α-cristobalite SiO2(101) with 4.9 single silanols per nm², band of the Si-O stretch of OH bonded to Al and Si (one mode per cell) at the reacting site after the step O-SiMe3* + Al2Me6 → O-Al2Me5* + SiMe4 (earlier: SiMe3(NMe2) binds at O-H and loses NMe2 as HNMe2), 1.6 nm² cell; DFT (PBEsol) (remark: not checked against measurements; the product may have lower forms); infrared intensity (per cell, field normal to the surface) 8.2 km/mol